DFT results

With GGA-PBE, we obtain for cobalt(II) oxide [I-4m2, No. 119] (+1.2% [110]/[001] shear strain) an average nearest-neighbour interatomic distance of 1.948 Å, a min. Co–1NN distance of 1.948 Å and a longest Co–neighbour distance in the first coordination sphere of 1.952 Å.
Calculations on AuO2F6 [P-1] (+4.5% biaxial strain in the (001) plane, other dimensions held) with r2SCAN+D3(BJ) yield an average nearest-neighbour interatomic distance of 1.753 Å, a min. F–1NN distance of 1.919 Å and a longest F–neighbour distance in the first coordination sphere of 1.922 Å.
Calculations on Li2NiTiS4 [P2/m, No. 10] (uniaxial strain ∥ [001]: +2%, transverse dimensions constant) with GGA-PBEsol yield an average nearest-neighbour interatomic distance of 2.373 Å, a min. Li–1NN distance of 2.494 Å and a longest Li–neighbour distance in the first coordination sphere of 2.971 Å.
Calculations on W2TeO9 [Cmmm, No. 65] (+3% [100]/[001] shear strain) with GGA-PBE yield an average nearest-neighbour interatomic distance of 1.917 Å, a min. W–1NN distance of 1.915 Å and a longest W–neighbour distance in the first coordination sphere of 1.920 Å.